Computed values

Task: estimate the rev-vdW-DF2//r2SCAN+rVV10 result for the etch step (*Ge)(*Si)(*SiH)SiH + H2O2(g) → (*Ge)(*Si)SiH(OH) + *SiH(OH) (H2O2 breaking the Si-Si dimer bond; Ge in place of one of the site's Si neighbours) on (2×1)-reconstructed Si(100) carrying one H on every dimer atom (A = 1.18 nm² per surface cell) (remark: not checked against measurements).
Answer: reactant adsorption energy before reaction (negative means binding) -0.21 eV and ΔE from the separated reactants to the product -5.00 eV